Computed values

Compound & Space group & System & Functional & Result \\
\hline
AlNiCu & I4mm & - & GGA-PBEsol & density of states within about 0.2 eV of the Fermi level 0.436 states/eV per atom; mean Fermi velocity 6.734 10⁵ m/s; Drude plasma energy (mean over directions) 6.915 eV; Drude plasma energy (in the basal plane) 6.895 eV; Drude plasma energy (along c) 6.955 eV; resistivity times mean free path, ρλ (mean over directions) 7.353 10⁻¹⁶ Ω m² \\
ordered Si0.5Ge0.25Sn0.25 & Pmma & ε_[100] = +0.8%, uniaxial & SCAN & density of states within about 0.2 eV of the Fermi level 0.085 states/eV per atom \\
Ni2In-type NiFeGe & - & - & TPSS & density of states within about 0.2 eV of the Fermi level 0.972 states/eV per atom; spin polarisation near the Fermi level -58.94 %; largest spin moment on one atom 2.430 μB \\
ordered Mo0.5W0.5 & Cmmm & - & GGA-PBEsol & density of states within about 0.2 eV of the Fermi level 0.531 states/eV per atom; mean Fermi velocity 7.786 10⁵ m/s \\
Ta2W3N5 & Cm & +1.5% biaxial strain in the (010) plane & r²SCAN & density of states within about 0.2 eV of the Fermi level 0.430 states/eV per atom; energy relative to the unstrained cell 11.44 meV/atom; mean in-plane stress, positive in tension 11.66 GPa \\
Mo3TiN4 & P2/m & - & r²SCAN & density of states within about 0.2 eV of the Fermi level 0.431 states/eV per atom \\
alpha-Al & - & ε_[111] = -2%, uniaxial & r²SCAN & density of states within about 0.2 eV of the Fermi level 0.358 states/eV per atom; mean Fermi velocity 15.29 10⁵ m/s \\
SnCdP2 & R3m & ε_[0001] = +1.5%, uniaxial & r²SCAN+rVV10 & density of states within about 0.2 eV of the Fermi level 0.098 states/eV per atom \\